| Crystal | Symmetry | Method | Bulk modulus K [GPa] |
|---|---|---|---|
| Sr3Ti2SnO9 | P-3m1 | rigid-ion Morse (force field) | 164 |
| orthorhombic Al2B3P5 | Imm2 | DFT (PBEsol) | 120 |
| Se4O9 | R-3 | rVV10 | 38 |
| cubic CaAu4Sb | F-43m | PET-OMat-S (machine-learned potential) | 91 |
| Cs5AgBr4 | I4/mmm | DFT (PBEsol) | 11 |
| orthorhombic Li3HF2 | Immm | DFT (PBEsol) | 59 |
| monoclinic Ti4RuIrSi4 | C2/m | HISS | 208 |
| rhombohedral Mg2NBr | R-3m | DFT (PBEsol) | 82 |